Compound	Symmetry	System	Method	γ$_{surf}$ [J/m2]
OsRhSc$_2$	Fm$\bar{3}$m	(331) face	r2SCAN	2.26
FeRh$_4$Si$_2$	R$\bar{3}$m	(01$\bar{1}$5) face	r2SCAN	2.00